DFT results

crystal & space group & system & method & remark & result \\
\hline
alpha-quartz GeO2 & - & Al-for-Ge substitution complexed with an Y-for-Ge substitution, energetically preferred configuration in each charge state & r2SCAN & the supercell may bias an open shell's anisotropy; not checked against measurements & strain derivative of the defect formation energy, dE_f/dε, for biaxial tension in the (001) plane, q = -1, E_F at the VBM -90 meV/%; rate of change of the formation energy with uniaxial-stress tensile strain along [100], q = -1, Fermi energy at the valence band edge, lowest value over orientations -60 meV/%; upper limit over orientations of the formation energy vs. tensile strain slope, uniaxial stress along [100], charge -1, Fermi energy at the valence band edge -3 meV/% \\
4H-SiC & - & Mg-for-Si substitution complexed with a Si-on-C antisite defect, 4H polytype, charge +3, Cs symmetry, local vibrational mode: the 3rd highest of 4, mostly of atoms other than the defect's Si, in a phonon gap & r2SCAN & its lab check passed, but had no case like this & harm. freq. 667 cm⁻¹; harmonic frequency with ¹³C replacing one ¹²C atom 1.97 Å from the defect's Si 656 cm⁻¹ \\
amorphous InGaZnO_x (In/Ga/Zn molar ratio 3/1/2) & - & O atom (bonded to 3 In and 1 Zn; 3.29 Å from the defect) at two interstitial H from a split H2 (charge 0; as one H on metal and a hydroxyl; the metals nearest to either H are Zn at 1.6 Å, Zn at 1.9 Å, Ga at 2.3 Å, Zn at 2.5 Å and In at 2.7 Å) & LAK on r2SCAN geometries & such values missed their lab check; a learned potential made the glass; includes a lasting rearrangement of the glass & ¹⁷O QCC (C_Q) -1.35 MHz \\
bare CoSi2(111) slab whose topmost trilayer is Si–Co–Si & - & Mo atom (bonded to 6 F) of intact adsorbed MoF6, surface concentration Γ = 0.91 nm⁻² & PBEsol ΔSCF on r2SCAN+rVV10 geometries & not checked against measurements; partly dissociated, with a bond stretched by over 18%; at best metastable, as a reacted form is lower; about the mean of a spin-split line; less sure for a transition metal in a compound & work-function-corrected Mo 3d5/2 binding energy shift vs. Mo with 6 bonded F neighbours in MoF6 vapour (Φ of the adsorbate-free surface added) -8.41 eV \\
reaction Ru(dmpd)2* → Ru(CH3C(CH)CHC(CH2)CH3)(dmpd)* + H* on Ru(0001) precovered with 0.6 dmpd per nm² & - & 1.59 nm² cell, dmpd: 2,4-dimethylpentadienyl & harmonic transition-state theory on r2SCAN+rVV10//rev-vdW-DF2 & the same calculation in rev-vdW-DF2 missed its lab check on clean surfaces' barriers; any barrier to entering the layer is left out; may be too fast, as any rise to the separated fragments isn't counted & log10 of the probability of reaction per impinging gas molecule at 300 °C, provided the layer does not block it 0.0 \\
In–O bond cleavage in In(OH)2(H2O)-OIn(OH)2(H2O) (a cluster model of In2O3) by H3PO4 in aqueous solution & - & 3 added explicit waters, c(etchant) = 1 mol/L, via initial addition of the new group to the metal & LC-ωPBE-D3(BJ)/SMD//B3LYP-D4 & this method missed its lab check; the change with temperature is unreliable; the metal has fewer neighbors than in many solids, so may react far more easily than its film; the metal may hold too few waters; ωB97M-V's barriers on metals are below measured ones; forms with a further bridge, which can be much lower, were left out & log₁₀(k_TST/s⁻¹) per bond (80 °C, [etchant] = 1 M) 5.5; log₁₀(k_TST/s⁻¹) per bond (160 °C, [etchant] = 1 M) 6.8 \\
ZrSiO4 & I41/amd & La on Zr's site next to Y on Zr's site, charge 0, spin 1, about C1 symmetry, nucleus: La with 8 O at 2.30 to 2.48 Å, part of the defect, 4.85 Å from the atom with the most spin & DD-PBE0 on HSE06 geometries & the defect's images may have set the spin's place; the isotropic part lacks core polarization & ¹³⁹La Fermi contact hyperfine coupling 24.1 MHz; anisotropic ¹³⁹La hyperfine coupling constant b (A∥ = a + 2b) 13.7 MHz \\
the reaction 6 Al(C2H5)3(g) + 1/2 [ScI3]2(g) → Al3Sc(s) + 3 Al(C2H5)2I(g) + 6 C2H4(g) + 6 C2H6(g) & - & - & optB88-vdW//rev-vdW-DF2 & this method missed its lab check, putting depositions too far uphill & reaction energy without zero-point or thermal corrections 1.06 eV; ΔG_rxn (200 °C, each gas at 1 bar) -4.12 eV; ΔG_rxn (300 °C, each gas at 1 bar) -5.14 eV; ΔG_rxn (400 °C, each gas at 1 bar) -6.12 eV \\
amorphous InGaZnO_x (In/Ga/Zn molar ratio 1/3/2) & - & O atom (bonded to 1 Ga and 3 Zn; 2.87 Å from the defect) at interstitial H (charge -1; as a hydroxyl; nearest metals Ga at 2.4 Å, Zn at 2.5 Å, In at 2.6 Å, Zn at 2.8 Å and Zn at 2.8 Å) & r2SCAN & not checked against measurements; a learned potential made the glass; metals trap two of the electrons, and in HSE06 such forms are almost never as stable as charge +1; without the cell's charged background, about 0.2 eV higher per unit of positive charge; with the core hole its sign may differ & O 1s XPS binding energy shift (initial-state approximation) referenced to the mean of all O sites in the defect-free film 0.44 eV; ΔE_B(O 1s, initial state) with respect to the same site in the defect-free cell 0.14 eV \\
InAl3P4 & P-43m, #215 & Re-for-In substitution, ordered alloy, at the chemical-potential limit that minimizes the defect formation energy, μ_Re = -0.13 eV and μ_In = -0.1 eV referenced to the elements & r2SCAN with HSE06 band edges & not checked against measurements & energy of formation for net charge +3 with the electron chemical potential at the VBM 1.98 eV; energy of formation for net charge +2 with the electron chemical potential at the VBM 1.34 eV; energy of formation for net charge +1 with the electron chemical potential at the VBM 1.76 eV; energy of formation for net charge 0 with the electron chemical potential at the VBM 2.72 eV; energy of formation for net charge -1 with the electron chemical potential at the VBM 4.92 eV; energy of formation for net charge -2 with the electron chemical potential at the VBM 7.71 eV \\
interstitial O near the interface of HfO2 on Ge(001) & - & 1.1 Å into the Ge from interface 1, the upper (001) face of Ge against HfO2, bonded to 2 Ge at charge +2, bonded to 1 Ge + 1 Hf at charge -2, Fermi level at the VBM of Ge, against O2 molecules & HISS & one site in one model; includes a wider rearrangement of the stack; its rebonding leaves an atom further out short of a bond; not converged with the cell's size; its depth differs with its charge; not checked against measurements & E_form(q = -1) -0.62 eV; E_form(q = -2) 0.05 eV \\
amorphous In-Ga-Zn oxide (In:Ga:Zn = 3:2:1) & - & O atom (neighbours Ga at 1.91 Å (which has 5 O), In at 2.06 Å (6 O), In at 2.18 Å (6 O), In at 2.32 Å (6 O); 2.36 Å from the defect) at an O vacancy (charge +2; the missing O was bonded to 3 In and 1 Zn; nearest metals In at 2.3 Å, In at 2.3 Å, Zn at 2.5 Å, In at 2.5 Å and Ga at 3.4 Å) & LAK on r2SCAN geometries & such values missed their lab check; a learned potential made the glass; includes a lasting rearrangement of the glass & ¹⁷O QCC (C_Q) 1.37 MHz; electric field gradient asymmetry parameter 0.25 \\
an extra Nb atom in amorphous TiN & - & relaxed from the largest voids, mean over sites & RPBE on r2SCAN geometries & the same calculation in r2SCAN missed its lab check; a learned potential made the glass; the glass settled further at some sites; some hops don't start from their lowest state; single hops understate the barrier to diffusion & lowest barrier for a single hop 2.15 eV; solution energy at the transition state of the lowest-barrier hop (bulk Nb reference) 2.69 eV \\
BH3 adsorbed on Rh(211) precovered with 5.6 Cl per nm² & - & 1.07 nm² cell & rev-vdW-DF2 & - & sum of net atomic Bader charges over the adsorbate -0.07 e; adsorbate-induced work function change -0.22 eV; highest adsorbate normal-mode frequency (harmonic approximation) 1702 cm⁻¹ \\
amorphous ternary oxide containing gallium and zinc in a mole ratio of 1 to 1 & - & Zn atom (bonded to 4 O; to 5 O without the defect; 2.06 Å from the defect) at an O vacancy (charge +2; the missing O was bonded to 2 Ga and 1 Zn; nearest metals Zn at 2.1 Å, Ga at 2.1 Å, Ga at 2.5 Å, Ga at 3.1 Å and Ga at 3.7 Å) & LAK on r2SCAN geometries & such values missed their lab check; a learned potential made the glass; includes a lasting rearrangement of the glass & ⁶⁷Zn NQCC (C_Q) 19.2 MHz \\
TiN & Fm-3m, #225 & free-standing [110] NW (diameter 1.84 nm), 84 atoms per unit cell, composition Ti42N42, T = 300 K, transport along the wire axis & PBEsol on rescaled r2SCAN geometries & not checked against measurements; the k-mesh may miscount a channel & ballistic conductance G_b 14.1 G₀; Sharvin conductance per unit area 0.416 ×10¹⁵ S/m²; conductance per unit cross section relative to bulk in the ballistic limit 0.328; bulk-normalized conductivity (CRTA, same τ as bulk) 0.118; majority-spin ballistic conductance fraction G_maj/(G_maj + G_min) 53 % \\
ScAl & Pm-3m, #221 & Li-for-Sc substitution & PBEsol on r2SCAN geometries & not checked against measurements & defect formation energy of dissolved Li, chemical potentials fixed by bulk Li and bulk Sc 0.53 eV \\
Si3N4 on the polar planes of Al0.25Ga0.75N & - & Al atom (bonded to 3 N at 1.89 to 1.95 Å; 1.8 Å from the defect's centre; 5.8 Å into the Al0.25Ga0.75N from the interface at the metal face (0001) of Al0.25Ga0.75N) at an N vacancy (charge 0; spin moment 1 μB; 5.8 Å into the Al0.25Ga0.75N from the interface at the N face (000-1) of Al0.25Ga0.75N) in a stack & PBEsol ΔSCF on HSE06 geometries & atoms' shifts narrowly missed their lab check; one small model of the interface; the frozen core made Al's shifts 12% off in test molecules & Al 2p ΔBE, initial-state part (with defect minus without, same atom) 0.50 eV; final-state component of the Al 2p CLS vs. the same atom in the defect-free cell -0.48 eV \\
gas-phase dissociative ionization e⁻ + CrO2(OH)(OtBu) → CrO(OH)(OtBu) + O⁺ + 2 e⁻ & - & - & r2SCAN-D4//ωB97X-D3(BJ) & not checked against measurements; the double hybrid and the other functionals disagree & 0 K thermochemical threshold energy 18.92 eV \\
aqueous Si-O bond scission in Si(NH2)2(OH)-OSiH3, a silicon oxynitride cluster, by HF in the presence of H3PO4 & - & 3 more waters included explicitly, 1 mol dm⁻³ etchant with its components already associated, proceeds associatively & r2SCAN-D4/SMD//B3LYP-D4 & this method missed its lab check & G_rel of the 4th intermediate (adduct, 25 °C, separated reactants as reference) -80.2 kJ/mol; relative free energy ΔG of the adduct IM5 at 25 °C (separated reactants taken as zero) -69.6 kJ/mol; Gibbs energy ΔG of transition state 6 (silicon–oxygen bond cleavage) at 25 °C referenced to the reactants at infinite separation -45.9 kJ/mol; relative Gibbs energy of the post-reaction complex (25 °C, separated reactants as zero) -83.7 kJ/mol \\
C & Fd-3m & Ba on C's site, charge +2, 2 unpaired electrons, no free-carrier scattering, 1e20 defects/cm³ & HSE06 (partly with r2SCAN force constants) + T-matrix and Boltzmann transport & the same calculation in r2SCAN missed its lab check on dopants that give free carriers; leaves out scattering by the defect's spin or reorientation; from a small supercell, whose images affect the defect strongly & κ_L (300 K, defect mass perturbation only) 549 W m-1 K-1; κ_lat at 300 K with the defect modeled as a pure force-constant perturbation 536 W m-1 K-1 \\
reaction H2* → 2 H* on I-precovered (8.6 nm⁻²), Al-terminated Al3Ti(110) & - & slab cell with a surface area of 1.4 nm² & harmonic transition-state theory on rev-vdW-DF2 & this method missed its lab check on clean surfaces' barriers; the surface itself rearranges; the layer rearranges into a lower form than its reference; an adsorbed state may be short-lived; the layer has a lower arrangement that the search missed; counts from the reactant's rearranged layer; the top may be too high, as its layer is in a higher form than the reactant's; the search may have missed a lower arrangement of the layer; may include a further rebuilding of the surface; a lower path may have been missed; DFT didn't follow the whole path & log10 of the reverse rate coefficient in s⁻¹ per surface site at 300 °C, for unit coverages of the reacting species -2.5 \\
amorphous InGaZnO_x (In/Ga/Zn molar ratio 1/1/4) & - & In atom (with a share of the trapped electrons; neighbours O at 2.18, 2.22, 2.37 and 2.41 Å; nearest metal Zn at 2.70 Å; 1.45 Å from the defect) at an O vacancy with one H 3.0 Å away (charge -1; as H on metal; the missing O was bonded to 1 In and 2 Zn; the metals nearest to the vacant site are In at 1.5 Å, Zn at 1.7 Å, Zn at 2.6 Å, Ga at 3.1 Å and Zn at 3.1 Å) & LAK on r2SCAN geometries & such values missed their lab check, which had only other elements; a learned potential made the glass; metals trap two of the electrons, and in HSE06 such forms are almost never as stable as charge +1 & ¹¹⁵In quadrupolar coupling constant C_Q -233 MHz; electric field gradient asymmetry parameter 0.41 \\
aqueous dissociation ([La(C4H5O6)(H2O)8]^2+ = [La(C4H4O6)(H2O)7]^+ + H2O + H^+) & - & ligand, in any protonation state: L-tartrate & r2SCAN-D4/SMD//B3LYP-D4 with 12 explicit outer waters & the same calculation in ωB97M-V/SMD missed its lab check; the method's mean absolute error on like measurements is 2.6 log units & pKa value at 25 °C 0.0 \\
wurtzite ZnO & P63mc, #186 & N-for-O substitution complexed with a Na-for-Zn substitution, charge +2, spin 1, about C1 symmetry, nucleus: N with 1 O at 1.25 Å, 2 Zn at 2.08 to 2.10 Å and 1 Na at 2.77 Å, part of the defect and with the most spin & HSE06 & - & PAW-sphere p spin population of the atom 0.787 electrons \\
amorphous In-Ga oxide (In:Ga = 2:1) & - & O atom (bonded to 2 In and 2 Ga; 2.51 Å from the defect) at an O vacancy holding two H (charge 0; as two H on metals; the missing O was bonded to 1 In and 2 Ga; nearest metals Ga at 1.9 Å, Ga at 2.0 Å, In at 2.5 Å, In at 3.1 Å and In at 3.3 Å) & HSE06 on r2SCAN geometries & such values missed their lab check; a learned potential made the glass & ¹⁷O QCC (C_Q) -2.41 MHz \\
C-type Y2O3 & - & Si-for-Y substitution complexed with an O vacancy, net charge -1, at the Y lattice position having 6 O atoms 2.25 to 2.33 Å away & r2SCAN & - & Bader atomic charge at a single O site (distance to defect centre: 2.2 Å) -1.59 e; Bader atomic charge at a single O site (distance to defect centre: 2.3 Å) -1.58 e; mean Bader charge on 2 O atoms at 2.9 Å from the defect centre -1.44 e; Bader atomic charge at a single Y site (distance to defect centre: 3.0 Å) 2.05 e; mean Bader charge on 2 Y atoms at 3.1 Å from the defect centre 2.10 e; Bader atomic charge at a single O site (distance to defect centre: 3.5 Å) -1.46 e \\
the reaction AlH3(N(CH3)3)* → AlH2(N(CH3)3)* + H* on Al-terminated θ-CuAl2(001) precovered with 1.1 hfac per nm² & - & 1.83 nm² cell, hfac: hexafluoroacetylacetonate & optB88-vdW//rev-vdW-DF2 & the same calculation in rev-vdW-DF2 missed its lab check on clean surfaces' barriers; the clean surface's cell may differ in width & E_TS(covered) − E_TS(clean), both relative to the gas phase -0.53 eV \\
monoclinic HfO2 (-111) surface, originally unterminated, in which S replaces O at 0.8 per square nanometre & - & recoil ejection of S from the surface, S recoil perpendicular to and away from the surface, outermost site, 3 S–Hf surface bonds, cell area 1.31 nm², 0 K & r2SCAN+rVV10 on r2SCAN geometries & not checked against measurements & neutral S removal energy at frozen geometry 8.03 eV \\
a shorted capacitor of polar (Pca21) ZrO2 (001) between Hf-ended HfN(111) electrodes & - & 8 cation planes thick, rock-salt HfN strained to fit the film, abrupt single-domain model, polarization counted from cubic fluorite & PBEsol with a finer k-mesh on r2SCAN+rVV10 geometries & the same calculation in HSE06 missed its lab check; a band edge is near the Fermi level in r2SCAN+rVV10, so carriers may spill into the film; electrons in the film probably pin an interface's barrier & n-type SBH (polarization into the interface) 0.16 eV \\
Ni_6 cluster on β-Si3N4(10-10) with 4.5 NH2 and 4.5 NH groups per nm² & - & no chemical reaction with the support & PBEsol & the same calculation in r2SCAN+rVV10 missed its lab check; an atom lies within the surface; the program warned about an electronic state; the flat form isn't level & total energy difference, heaped or upright configuration minus flat-lying configuration -0.80 eV \\
initially clean hexagonal La2O3(0001) slab in which 5.8 O nm⁻² have each been replaced by 2 Br & - & reaction O(surface) + Br2(g) → 2 Br(surface) + 1/2 O2(g), 1.20 nm² slab cell & RPBE//r2SCAN+rVV10 & not checked against measurements; a rebuilt layer, which a real surface needn't reach & mean energy change of the reaction on going from zero to this coverage -0.97 eV \\